Simulation summary

Mn substituting for Al or In at the In0.5Al0.5As/InP(001) interface, 1.43×10¹⁴ per cm² / r²SCAN / E_seg (relative to bulk InP) -0.03 eV / E_seg (relative to bulk In0.5Al0.5As) -0.01 eV / impurity energy difference (In0.5Al0.5As bulk minus InP bulk) -0.02 eV